First-principles data

Within PBEsol, WHfSi2O8 (Imm2) is found to have an E_form of -2.54 eV per atom.